DFT results

tetragonal Si₄C (space group I4₁/amd, #141), (101) facet, thickness t = 10.4 Å by HSE06 (remark: doubtful: it includes the strain energy of another functional's geometry) => surface energy 1.27 J m-2
wurtzite-derived Mg2SbN3 (space group Cmc21), (100) surface, 10.3 Å film by SevenNet-0 (machine-learned potential) => surface energy 1.17 J m-2
tetragonal SnTa₈ (space group I4/mmm, #139), (100) facet, thickness t = 4.9 Å by PBEsol => surface energy 3.15 J m-2
tetragonal Au₂ScY₂ (space group P4/mbm, #127), (100) facet, thickness t = 11.9 Å by r²SCAN => surface energy 1.37 J m-2